Computed values

otherwise bare Ge(111) (2×2) adatom surface, reaction H* + H* → H2(g) (recombinative desorption) at an adatom and the nearest rest atom (Ge-H and Sn-H), lateral cell area of 1.66 nm²
functional: r2SCAN+rVV10
H-H distance at the transition state (a bond that the reaction forms): 1.01 Å
Ge-H distance at the transition state (a bond that the reaction breaks): 1.76 Å
Sn-H distance at the transition state (a bond that the reaction breaks): 1.95 Å
lower bound on the transition state's imaginary frequency: 134 cm-1